When Cs2CoS2 in Ibam is calculated with r2SCAN+rVV10, the mh* along c is 1.5 m_0, the hole mass along the b-axis is 18 m_0 and the effective hole mass parallel to a is 20 m_0.
We ran r²SCAN on Sr2LaPuO6 in P2_1/c and found that its mh* along c is 4.4 m_0 and its hole mass along the b-axis is 8.3 m_0.
We ran r2SCAN+rVV10 on BiS2 in P2_1 and found that its hole effective mass at 5° from the a axis is 0.60 m_0, its hole effective mass at 5 degrees from the direction perpendicular to the ab plane is 0.82 m_0 and its hole mass along the b-axis is 1.1 m_0.
When Na2BiAsTe4 in P2/m is calculated with r2SCAN+rVV10, the hole mass along the b-axis is 0.44 m_0, the hole effective mass at 5° from the a axis is 0.96 m_0 and the hole effective mass at 5 degrees from the direction perpendicular to the ab plane is 2.4 m_0.
We ran r²SCAN on TlZnInF6 in Imma and found that its effective hole mass parallel to a is 0.91 m_0, its mh* along c is 2.8 m_0 and its hole mass along the b-axis is 4.9 m_0.
When Ag2Nb4O11 in R3c is calculated with r²SCAN, the hole eff. mass (ab plane) is 14 m_0 and the mh* along c is 3.0 m_0.
We ran r²SCAN on monoclinic Nb12WO33 and found that its hole mass along the b-axis is 3.5 m_0 and its hole eff. mass (3° from c) is 12 m_0.
We ran r2SCAN+rVV10 on SrIn2UCl8 in Pmmm and found that its effective hole mass parallel to a is 0.97 m_0, its mh* along c is 1.5 m_0 and its hole mass along the b-axis is 4.9 m_0.
We ran r2SCAN+U on CaMoSbO6 in C2/c and found that its hole mass along an axis tilted 7° from [10−1] is 5.5 m_0, its hole mass along the b-axis is 9.2 m_0 and its hole mass along an axis tilted 28° from [101] is 18 m_0.
When AcCoNbO6 in C2 is calculated with r2SCAN+U, the hole eff. mass (17° from c) is 3.0 m_0, the hole mass along the b-axis is 4.2 m_0 and the mh at 17° to the (100) plane normal is 5.6 m_0.
We ran r²SCAN on Nd3MnGaS7 in P63 and found that its hole eff. mass (ab plane) is 2.5 m_0 and its mh* along c is 2.2 m_0.
When Rb3CmO4 in P2/c is calculated with r²SCAN, the hole eff. mass (18° from c) is 1.0 m_0 and the mh at 18° to the (100) plane normal is 5.1 m_0.
When Ba2PuO3N in Immm is calculated with r²SCAN, the effective hole mass parallel to a is 30 m_0, the mh* along c is 32 m_0 and the hole mass along the b-axis is 41 m_0.
We ran r2SCAN+rVV10 on Pb15TiO17 in Pmm2 and found that its mh* along c is 1.4 m_0, its effective hole mass parallel to a is 2.2 m_0 and its hole mass along the b-axis is 6.2 m_0.
We ran r²SCAN on Be2Am2GeO7 in P-42_1m and found that its hole eff. mass (ab plane) is 25 m_0 and its mh* along c is 26 m_0.
We ran r²SCAN on TlPt(SO4)2 in C2/m and found that its hole mass along the b-axis is 4.4 m_0 and its effective hole mass parallel to a is 17 m_0.
We ran r²SCAN on SrP3 in C2/m and found that its hole mass along the b-axis is 0.25 m_0, its hole effective mass at 11 degrees from the direction perpendicular to the ab plane is 1.4 m_0 and its hole effective mass at 11° from the a axis is 11 m_0.
We ran r2SCAN+U on Ba2FeV2O9 in P2_1/m and found that its hole mass along the b-axis is 1.7 m_0 and its hole effective mass at 5° from the a axis is 12 m_0.
When 1M-K3Co(CN)6 is calculated with r²SCAN, the hole mass along the b-axis is 9.0 m_0, the hole eff. mass (7° from c) is 13 m_0 and the mh at 7° to the (100) plane normal is 40 m_0.
When Rb4Nb2Si8O23 in P-1 is calculated with r²SCAN, the hole mass along an axis tilted 5° from [011] is 8.0 m_0 and the hole mass along an axis tilted 23° from [11−1] is 27 m_0.
We ran r2SCAN+U+rVV10 on K3MnCl6 in P21/c and found that its hole mass along the b-axis is 4.7 m_0 and its effective hole mass parallel to a is 6.8 m_0.
We ran r2SCAN+rVV10 on RbIrHCl6 in Pm and found that its hole mass along an axis tilted 5° from [10−1] is 2.0 m_0, its hole mass along an axis tilted 4° from [101] is 2.9 m_0 and its hole mass along the b-axis is 7.5 m_0.
When NaAlSi3O8 in Pc is calculated with r²SCAN, the hole mass along the b-axis is 7.2 m_0, the mh at 9° to the (100) plane normal is 9.8 m_0 and the hole eff. mass (9° from c) is 14 m_0.
When Li4Ce3Se8 in R-3m is calculated with r2SCAN+rVV10, the hole eff. mass (ab plane) is 1.1 m_0 and the mh* along c is 1.2 m_0.